Calculated properties

Formula, Case, Method, ¹¹B Fermi contact term A_iso [MHz], ¹¹B anisotropic hyperfine constant b (A∥ = a + 2b) [MHz], CQ(¹¹B) [MHz], ∫(ρ↑ − ρ↓) dV over the atom's Voronoi cell [electrons]
h-BN, "B-on-N antisite defect (B(N)), at the measured lattice, charge -1, spin 1/2, about C3v symmetry, nucleus: B with 3 B at 1.57 Å, part of the defect and with the most spin", PBEsol on HSE06 geometries, 29.6, 22.0, 4.62, 0.394